DFT results

AgCN$_{6}$O$_{2}$ (P2/c)
functional: r2SCAN
4d orbital population per Ag atom (occupied states): 9.9
silver 4d band centre (filled states only, valence band top at zero): -1.76 eV
2p orbital population per C atom (occupied states): 1.9
carbon 2p band centre (filled states only, valence band top at zero): -6.73 eV
2p orbital population per O atom (occupied states): 4.5
oxygen 2p band centre (filled states only, valence band top at zero): -3.83 eV